First-principles data

Q: What does r2SCAN give for Re2AlSi3 (space group P4mm)?
A: The spin polarisation of the current, negative for the minority spin is 0.00 %, the lowest plasma frequency of any direction is 3.66 eV, the highest plasma frequency of any direction is 5.85 eV, the resistivity times mean free path is 15.4 10⁻¹⁶ Ω m², the resistivity times mean free path, along the best axis is 10.1 10⁻¹⁶ Ω m² and the resistivity times mean free path, along the worst axis is 21.0 10⁻¹⁶ Ω m².

Task: estimate the a photodiode's simulation (drift-diffusion, with HSE06's gap and AMSET on r2SCAN's bands) result for triclinic CsHg2Br4 (space group P-1) (wavelength: 355, thickness: 2000, diameter: 80, bias: 5, gap: HSE06, bands: semilocal).
Answer: photodiode bandwidth 0.12 GHz, quantum efficiency at 355 nm 100 %, bandwidth-efficiency product 0.12 GHz and saturation current density 15.1 A/cm²

Q: What does r2SCAN+rVV10 give for cubic La3GdO (space group Pm-3m)?
A: The density is 7.08 g/cm³, the energy above competing phases is -1 meV/atom, the cohesive energy is 5.23 eV/atom and the states at Fermi level is 0.78 per eV per atom.

Q: What does r2SCAN give for monoclinic Sc2Hf2N3 (101) (space group C2/m)?
A: The surface energy is 1.66 J/m².

Q: What does r2SCAN give for tetragonal ZnBe3Te4 (space group I-42m)?
A: The electronic permittivity by r2SCAN is 7.13.

Q: What does r2SCAN give for hexagonal InNbS2 (space group P-6m2)?
A: The volume is 20.8 Å³ per atom.

Task: estimate the r2SCAN result for monoclinic Sb3O4F (100) (space group P2/c) (alternative termination) (remark: may be polar).
Answer: surface energy 0.96 J/m²

Q: What does r2SCAN give for cubic LaIn3 (space group Pm-3m)?
A: The resistivity at 300 K of a square wire 8 nm wide in r2SCAN, with any correction for spin-orbit coupling is 34.0 μΩ cm, the Drude lifetime of the electrons at 300 K in r2SCAN, with any correction for spin-orbit coupling is 7.6 fs, the phonon-limited resistivity at 77 K by Ziman's formula is 3.87 μΩ cm, the plasma energy in r2SCAN, with any correction for spin-orbit coupling is 5.95 eV, the rise of the phonon-limited resistivity with temperature at 300 K in r2SCAN, with any correction for spin-orbit coupling is 0.343 % per K and the ratio of the highest to the lowest resistivity by direction in r2SCAN, with any correction for spin-orbit coupling is 1.00.

Q: What does r2SCAN give for Hf8RuTe6 (space group Pmmn)?
A: The bulk modulus is 65 GPa.

Q: What does r2SCAN give for orthorhombic Ba3ZnIn (space group Pmc2_1)?
A: The density is 4.60 g/cm³, the energy above competing phases is 65 meV/atom, the cohesive energy is 2.27 eV/atom and the states at Fermi level is 0.89 per eV per atom.

Task: estimate the r2SCAN result for A15 V3Ir (210).
Answer: work function 4.37 eV

Task: estimate the r2SCAN result for orthorhombic rhodium monoarsenide (011) (space group Pnma).
Answer: surface energy 0.78 J/m²

Q: What does r2SCAN, of the electrons alone, at long wavelengths give for orthorhombic silver metagermanate (space group P2_12_12_1)?
A: The birefringence is 0.147 and the refractive index is 2.330.

Task: estimate the HSE06 result for tetragonal Ag2CuSbSe4 (space group I-4).
Answer: computed band gap 0.29 eV

Task: estimate the r2SCAN result for Lu2Si2O7 (space group C2/m).
Answer: bulk modulus 160 GPa

Task: estimate the r2SCAN+rVV10 result for tetragonal GaSi2Sb (space group I-42d).
Answer: lattice thermal conductivity along a at 300 K by the Boltzmann equation in r2SCAN 57.62 W/(m K), lattice thermal conductivity along b at 300 K by the Boltzmann equation in r2SCAN 57.62 W/(m K), lattice thermal conductivity along c at 300 K by the Boltzmann equation in r2SCAN 52.73 W/(m K), free path beyond which half of the heat is carried at 300 K by the Boltzmann equation in r2SCAN 441.9 nm, mean lattice thermal conductivity with one isotope of each element at 300 K by the Boltzmann equation in r2SCAN 60.29 W/(m K) and share of the heat-carrying phonons' scattering that is by four-phonon collisions at 300 K by the Boltzmann equation in r2SCAN 15.0 %